First-principles data

Task: estimate the BLYP result for orthorhombic RuCo2Ni2RhAl6 (space group Pmm2, No. 25) (remark: doubtful: it includes the strain energy of another functional's geometry).
Answer: energy of mixing from RuCo2Ni3Al6 and RuCo2Rh3Al6 in the Pmm2 structure 1.981 meV/atom

Q: What does BLYP give for RuCo2NiRh2Al6 (space group Pmm2) (remark: doubtful: it includes the strain energy of another functional's geometry)?
A: The energy of mixing from RuCo2Ni3Al6 and RuCo2Rh3Al6 in the Pmm2 structure is 6.315 meV/atom.